transition-state theory on ωB97M-V//r2SCAN+rVV10 predicts that the reaction O-H* + TiBr4 → O-TiBr3* + HBr on a-SiO2 slab with 4.1 surface OH per nm² (at a gas pressure of 10 Pa, in a 1.45 nm² simulation cell) (remark: r2SCAN+rVV10 missed its lab check on sticking probabilities; a higher saddle may lie on the way; a lower path may exist; one patch of a glass that a learned potential made; the adsorbed and transition states count from slightly different forms of the surface; the slab has a lower form) has a log10 of the site-normalized net reaction rate in s⁻¹ at 150 °C, with competing channels neglected of 1.2, a log10 of the site-normalized net reaction rate in s⁻¹ at 250 °C, with competing channels neglected of 0.8, a log10 of the site-normalized net reaction rate in s⁻¹ at 350 °C, with competing channels neglected of 0.5 and a log10 of the site-normalized net reaction rate in s⁻¹ at 450 °C, with competing channels neglected of 0.3.